First-principles data

Task: estimate the PBEsol + Boltzmann transport with a constant mean free path result for Ni12SrB6 [R-3m] (cell and coordinates from the r²SCAN meta-GGA) (remark: not checked against measurements).
Answer: [ρ(B) − ρ(0)]/ρ(0) (orbital, B ⊥ J, mean of three axes, Bλ = 100 T nm) 2.3 %, [ρ(B) − ρ(0)]/ρ(0) (orbital, B ⊥ J, mean of three axes, Bλ = 1000 T nm) 47 %, orbital Δρ/ρ (B ∥ I, three-axis average, Bℓ = 100 T nm) 1.1 % and orbital Δρ/ρ (B ∥ I, three-axis average, Bℓ = 1000 T nm) 21 %